Calculated properties

BC2Ti3 (I4/mmm) (P = 16 GPa) was studied in PW91, where its average DOS within approximately ±0.2 eV of the Fermi level equals 0.267 states/eV per atom.
Within GGA-PBE, ordered Hf0.75Ti0.25C (Pmmm) (ε_biax = -2% in the (001) plane) is found to have an average DOS within approximately ±0.2 eV of the Fermi level of 0.136 states/eV per atom.
Within LDA, CrN2W (R-3m) (remark: not the ground state) is found to have an average DOS within approximately ±0.2 eV of the Fermi level of 0.723 states/eV per atom, an average Fermi velocity of 3.553 10⁵ m/s, a spin polarization ratio near the Fermi energy of 39.87 % and a largest single-site spin moment (m_max) of 2.396 μ_B.
BiF6Zn (R-3) was studied in GGA-PBE, where its average DOS within approximately ±0.2 eV of the Fermi level equals 0.270 states/eV per atom.
Cu5NiSn2 (Amm2) (-3% biaxial strain in the (010) plane, other dimensions held) was studied in r²SCAN, where its average DOS within approximately ±0.2 eV of the Fermi level equals 0.364 states/eV per atom and its mean in-plane normal stress in the tension-positive convention equals -10.62 GPa.
Within GGA-PBEsol, B4GeZn (Pmmm) is found to have an average DOS within approximately ±0.2 eV of the Fermi level of 0.218 states/eV per atom.
ordered W0.5Mo0.5 (Cmmm) was studied in LDA, where its average DOS within approximately ±0.2 eV of the Fermi level equals 0.550 states/eV per atom.
NbTe4W (P-6m2) (uniaxially strained by +1% along [1-100]) was studied in LDA, where its average DOS within approximately ±0.2 eV of the Fermi level equals 0.569 states/eV per atom.
AuAg2Sn2 (Aea2) was studied in GGA-PBEsol, where its average DOS within approximately ±0.2 eV of the Fermi level equals 0.299 states/eV per atom.
Within GGA-PBE, Al2GaGeMn2 (P4mm) is found to have an average DOS within approximately ±0.2 eV of the Fermi level of 0.309 states/eV per atom, a spin polarization ratio near the Fermi energy of -5.64 % and a largest single-site spin moment (m_max) of 2.045 μ_B.
Within GGA-PBEsol, Fe2Si (P-3m1) is found to have an average DOS within approximately ±0.2 eV of the Fermi level of 0.619 states/eV per atom, a spin polarization ratio near the Fermi energy of 41.33 % and a largest single-site spin moment (m_max) of 2.624 μ_B.
Within GGA-PBEsol, Rh4Ti3Al (Im-3m) is found to have an average DOS within approximately ±0.2 eV of the Fermi level of 1.192 states/eV per atom.
Within LDA, BiO2 (P42/mnm) (uniaxially strained by +1.2% along [001]) is found to have an average DOS within approximately ±0.2 eV of the Fermi level of 0.377 states/eV per atom.
BaHfO6Ti2 (R32) was studied in AM05, where its average DOS within approximately ±0.2 eV of the Fermi level equals 0.404 states/eV per atom, its spin polarization ratio near the Fermi energy equals 44.25 % and its largest single-site spin moment (m_max) equals 0.675 μ_B.
Ca3La3Sn2 (Pmmm) was studied in GGA-PBEsol, where its average DOS within approximately ±0.2 eV of the Fermi level equals 0.994 states/eV per atom.
CHf4N3 (Pm-3m) was studied in GGA-PBEsol, where its average DOS within approximately ±0.2 eV of the Fermi level equals 0.254 states/eV per atom, its Hill-averaged shear modulus G_H equals 186.8 GPa, its E_Hill equals 459.7 GPa, its elastic constant C11 equals 629.1 GPa, its elastic constant C12 equals 112.4 GPa and its elastic constant C44 equals 150.0 GPa.